Computed values

compound	symmetry	system	method	remark	surface energy per unit area [J/m^2]
(1 1 0) CaLa$_5$ surface	P4/mmm, #123	film 5.1 angstroms in thickness	HSE06 hybrid DFT	doubtful: it includes the strain energy of another functional's geometry	0.65
(1 0 0) melilite-type Ba$_2$CuGe$_2$O$_7$ surface	-	film 4.2 angstroms in thickness	MACE-MPA-0 (machine-learned potential)	-	0.74
(11$\bar{2}$0) MgAu$_2$AgAl$_2$ surface	P$\bar{3}$m1, #164	film 9.0 angstroms in thickness	DFT-LDA	doubtful: it includes the strain energy of another functional's geometry	1.17
(0 1 0) Pt$_2$GeBi surface	Pbcm, #57	film 10.9 angstroms in thickness	HSE12	doubtful: it includes the strain energy of another functional's geometry	0.76
CaPd2Sb	Pnma	(100) surface, 11.3 Å film	DFT (PBEsol)	-	1.20
Ta5Pt	C2/m	(110) surface, 9.5 Å film	DFT (PBEsol)	-	2.98
(11$\bar{2}$0) ZnHfN$_2$ surface	P3m1, #156	film 6.5 angstroms in thickness	PET-OMat-S (machine-learned potential)	-	1.43
(0 1 0) Rb$_2$Au$_2$SeTe surface	Amm2, #38	film 3.5 angstroms in thickness	DFT (PBEsol)	doubtful: the cells may differ in a second way, such as a distortion that only some of them made, so their differences needn't come from the stated change	0.18